First-principles data

Hf$_{2}$NbC$_{3}$ (space group P$\bar{3}$m1, No. 164) / LDA (VWN) / density of states N(E) averaged over approximately E$_{F}$ ± 0.4 eV: 0.259 states/eV per atom
MoW6Al (space group C2/m) / HISS / density of states N(E) averaged over approximately E$_{F}$ ± 0.4 eV: 0.369 states/eV per atom
BaAuGe (space group P2$_{1}$3, No. 198), As dopant on a Ge site (As$_{\mathrm{Ge}}$), 1 out of 8 / r2SCAN+SOC / density of states N(E) averaged over approximately E$_{F}$ ± 0.4 eV: 0.444 states/eV per atom
TiCo$_{2}$P$_{2}$ (space group P$\bar{3}$m1, No. 164), Fe dopant on a Co site (Fe$_{\mathrm{Co}}$), 8.33% Fe doping / LAK / density of states N(E) averaged over approximately E$_{F}$ ± 0.4 eV: 0.685 states/eV per atom